At the LAK on r²SCAN geometries level, an H atom (neighbours Ga at 1.58 Å (which has 3 O), Zn at 1.96 Å (3 O); nearest O at 2.79 and 2.85 Å) at an O vacancy holding one H (charge -1; as H on metal; the missing O was bonded to 1 In, 1 Ga and 1 Zn; nearest metals Zn at 1.6 Å, Ga at 2.0 Å, In at 2.5 Å, Ga at 3.2 Å and Zn at 3.7 Å) in low-density a-InGaZnO$_{4}$ (ρ = 4.75 g/cm³) (remark: such values missed their lab check, which had only other elements; a learned potential made the glass; metals trap two of the electrons, and in HSE06 such forms are almost never as stable as charge +1) shows a ²H quadrupolar coupling constant (C_Q) of 0.087 MHz and an electric-field-gradient (EFG) asymmetry η of 0.08.